Calculations on monoclinic HgAl2Te4 in Pc with r2SCAN+rVV10 yield a formation energy per atom of -0.4 eV/atom.

With HSEsol, we obtain for rhombohedral (SF3)(BF4) in R3 a formation energy per atom of -2.3 eV/atom. Experimentally, (SF3)(BF4) (phase not stated) has a formation enthalpy of -2025 kJ/mol (298 K).

With DFT (PBEsol), we obtain for Hf3TiNbN5 in Cm a formation energy per atom of -1.7 eV/atom.

Calculations on tetragonal TaNi2B2 in I4/mmm with DFT (PBEsol) yield a formation energy per atom of -0.6 eV/atom.